{"formula": "V2Sb3O8", "sg": "C2/c, monoclinic", "xc": "PBE+U", "formation energy from the elements [eV/atom]": -2.03}
{"formula": "NaCuSnN2", "sg": "P-4m2", "xc": "PET-MAD-S 1.6 (machine-learned potential)", "formation energy from the elements [eV/atom]": 0.31}
{"formula": "ordered Ge0.5Sn0.5O2", "sg": "P21, monoclinic", "xc": "PBE", "formation energy from the elements [eV/atom]": -1.45}
{"formula": "MgSn3O4", "sg": "Pmm2, orthorhombic", "xc": "PBEsol", "remark": "doubtful: it includes the strain energy of another functional's geometry", "formation energy from the elements [eV/atom]": -1.60}
{"formula": "Lu2ScNi2", "sg": "P4/mbm, tetragonal", "xc": "PBE", "formation energy from the elements [eV/atom]": -0.41}
{"formula": "Ca4CI4", "sg": "I4/mmm, tetragonal", "xc": "PBE", "remark": "doubtful: it includes the strain energy of another functional's geometry", "formation energy from the elements [eV/atom]": -0.99}
{"formula": "HfMoS4", "case": "two-dimensional crystal", "xc": "PBEsol", "formation energy from the elements [eV/atom]": -1.06}
{"formula": "In2CuSn", "sg": "P21/m, monoclinic", "xc": "PET-MAD-S 1.6 (machine-learned potential)", "formation energy from the elements [eV/atom]": 0.04}
{"formula": "In3Pb2Se2", "sg": "R-3m, rhombohedral", "xc": "MACE-MPA-0 (machine-learned potential)", "remark": "doubtful: it relaxed to a cell whose proportions differ from the given one's by over 8%", "formation energy from the elements [eV/atom]": -0.03}
{"formula": "Mn3Fe3Cd2", "sg": "P-6m2, hexagonal", "xc": "LDA", "formation energy from the elements [eV/atom]": 0.37}
{"formula": "SrPd2Ge2", "sg": "I4/mmm, tetragonal", "xc": "PBE", "formation energy from the elements [eV/atom]": -0.70}
{"formula": "Sc2CoSiN4", "sg": "P-6m2", "xc": "PET-OMat-S (machine-learned potential)", "formation energy from the elements [eV/atom]": -0.79}